{"compound": "ZnCa₄Sr₃ (110) surface", "space_group": "P4/mmm, tetragonal", "system": "13.7 Å thin film", "method": "BEEF-vdW", "electron work function [eV]": 2.83}
{"compound": "pyrite-type SiN₂", "system": "gallium-for-nitrogen substitution, 1 out of 32", "method": "GGA-PBEsol", "net magnetic moment of the simulation cell (spin only) [μ_B]": 2, "highest spin moment of any atom [μ_B]": 0.156}
{"compound": "ordered Sn₀.₂Si₀.₈C", "space_group": "Cm, monoclinic", "system": "neutral interstitial tin, 30-atom simulation cell, with respect to the elemental phases", "method": "r²SCAN", "formation enthalpy [eV]": 13.24}
{"compound": "InAuHf", "space_group": "P6̄m2, hexagonal", "system": "magnesium-for-indium substitution, 1 out of 12", "method": "HISS", "remark": "doubtful: the cells may differ in a second way, such as a distortion that only some of them made, so their differences needn't come from the stated change", "density of states N(E) averaged over approximately E_F ± 0.4 eV [states/eV per atom]": 0.363}
{"compound": "HgK₂GeSe₄", "space_group": "I4̄2m, tetragonal", "method": "GGA-PBEsol", "calculated energy band gap [eV]": 1.39}
{"compound": "CrTa₂B₆", "space_group": "P6/mmm, hexagonal", "system": "carbon-for-boron substitution (site 1 of 2), 1 out of 24", "method": "r²SCAN", "lattice parameter along the a axis [angstrom]": 3.047, "lattice parameter c [angstrom]": 9.764, "mean dopant–neighbour distance over the 3 closest atoms [angstrom]": 1.723, "relative variation of the volume per atom [%]": -0.326}
{"compound": "NbZr₂LaO₈", "space_group": "I4̄, tetragonal", "system": "neutral lithium in an interstitial position, 24-atom simulation cell, with respect to the elemental phases", "method": "HSE", "remark": "doubtful: it includes the strain energy of another functional's geometry", "formation enthalpy [eV]": 0.46}
{"compound": "NiTaO4", "space_group": "I41md", "method": "PET-OMat-S (machine-learned potential)", "lowest optical phonon frequency at Γ (imaginary shown as negative) [cm-1]": 90.49}
{"compound": "VMo₃Se₇Te", "space_group": "Cm, monoclinic", "system": "two-dimensional structure, 2-layer-thick film", "method": "DFT-LDA", "calculated energy band gap [eV]": 0.00}
{"compound": "MnCd₄S₄Se", "space_group": "I4̄, tetragonal", "method": "r²SCAN", "ΔE_f [eV per atom]": -0.87}
{"compound": "Au₂PdMg₈ (001) surface", "space_group": "Immm, orthorhombic", "system": "18.7 Å thin film", "method": "r²SCAN", "mean nearest-neighbor separation [angstrom]": 2.782, "height difference between the highest and lowest nuclei in the film [angstrom]": 16.91, "minimum atomic pair distance r_min [angstrom]": 2.646}
{"compound": "Zn₂RhTi₃", "space_group": "P4mm, tetragonal", "system": "neutral carbon in an interstitial position, 24-atom supercell", "method": "GGA-PBEsol", "density of states N(E) averaged over approximately E_F ± 0.4 eV [states/eV per atom]": 0.814}
{"compound": "Cu₅Mo (110) surface", "space_group": "P4/mmm, tetragonal", "system": "9.0 Å thin film", "method": "GGA-PBEsol", "electron work function [eV]": 4.53}
{"compound": "Tl₂YNaCl₆ (101̄0) surface", "space_group": "R3̄, rhombohedral", "system": "8.7 Å thin film", "method": "HSE", "surface energy per unit area [J/m²]": 0.24}
{"compound": "MoTi₈Si₃C₃", "space_group": "Cm, monoclinic", "system": "middle dopant–dopant configuration", "method": "DFT-LDA", "remark": "doubtful: it includes the strain energy of another functional's geometry", "pair interaction energy (negative = attractive) [eV]": -0.068}
{"compound": "α-InCuSe₂", "system": "silver-for-copper substitution, 1 out of 10", "method": "DFT-LDA", "remark": "doubtful: it includes the strain energy of another functional's geometry", "substitutional energy [eV]": 0.30}
{"compound": "Ni₂NbTe₂Se", "space_group": "P2₁/m, monoclinic", "method": "r2SCAN+D3(BJ)", "avg. interlayer spacing [angstrom]": 6.665}
{"compound": "Mn4Al4Si3Ge", "space_group": "I4mm", "method": "PET-OMat-S (machine-learned potential)", "bulk elastic modulus [GPa]": 134}
{"compound": "Al₂Ni₂Co", "system": "slab cut parallel to the (001) plane, film thickness ~7 Å, plane indexed on the ordered lattice, Cu replacing the outermost Ni atoms", "method": "PBEsol+SOC", "net magnetic moment μ [Bohr magnetons per atom]": 0.06}
{"compound": "Nb₃Ti₂N₅", "space_group": "C2/m, monoclinic", "method": "r2SCAN+D3(BJ)-ATM", "calculated energy band gap [eV]": 0.00}
{"compound": "Au₂Sc₃Mg (101) surface", "space_group": "P4/mmm, tetragonal", "system": "13.0 Å thin film", "method": "MS-B86bl", "density of states N(E) averaged over approximately E_F ± 0.2 eV [states/eV per atom]": 0.886}
{"compound": "monoclinic Y₂O₃", "system": "germanium-for-oxygen substitution (site 3 of 5), 1 out of 27", "method": "HSE", "lattice parameter along the a axis [angstrom]": 14.19, "lattice parameter b [angstrom]": 3.480, "lattice parameter c [angstrom]": 8.678, "relative variation of the volume per atom [%]": 3.225}
{"compound": "Cr₃Si", "space_group": "Pm3̄n, cubic", "system": "arsenic-for-chromium substitution, 1 out of 24", "method": "r²SCAN", "substitutional energy [eV]": 2.28}
{"compound": "Zn2SeTe", "space_group": "P1", "expt.": "ZnSe0.5Te0.5 (alloy, F-43m): band gap = 2.12 eV", "method": "r2SCAN+rVV10", "calculated maximum gap around the Fermi energy [eV]": 1.588, "calculated electronic gap between occupied and empty levels [eV]": 1.588}
{"compound": "Fe2Pt2Ni3", "space_group": "C2/m", "system": "(100) surface, 4.1 Å film", "method": "r²SCAN", "remark": "doubtful: it includes the strain energy of another functional's geometry", "surface energy per unit area [J/m²]": 2.35}
{"compound": "Sn₂Ge₂SSe₇", "space_group": "Pm, monoclinic", "system": "neutral hydrogen in an interstitial position, 24-atom simulation cell, with respect to the elemental phases", "method": "optPBE-vdW", "remark": "doubtful: it includes the strain energy of another functional's geometry", "formation enthalpy [eV]": 0.11}
{"compound": "Pb₅SSe₂Te₂", "space_group": "C2/m, monoclinic", "system": "neutral vacant selenium site, 30-atom supercell", "method": "r²SCAN", "calculated maximum gap around the Fermi energy [eV]": 0.812, "calculated electronic gap between occupied and empty levels [eV]": 0.812}
{"compound": "ZnSnTe₂", "space_group": "P6₃mc, hexagonal", "system": "two-dimensional structure, 1L", "method": "TM", "remark": "doubtful", "ionization potential [eV]": 5.68}
{"compound": "SnGe₅Se₃TeS₂", "space_group": "Cm, monoclinic", "method": "PET-OMat-S (machine-learned potential)", "V/N [Å³ per atom]": 24.8}
{"compound": "Sn₂GeSi₃N₈", "space_group": "Cc, monoclinic", "method": "DFT-LDA", "ΔE_f [eV per atom]": -0.79}
{"compound": "NiIr₂Sc₃ (101) surface", "space_group": "P4/mmm, tetragonal", "system": "12.0 Å thin film", "method": "WC", "density of states N(E) averaged over approximately E_F ± 0.2 eV [states/eV per atom]": 0.469}
{"compound": "TiNbGe2Si2", "space_group": "C2", "method": "r²SCAN", "density of states N(E) averaged over approximately E_F ± 0.2 eV [states/eV per atom]": 0.276}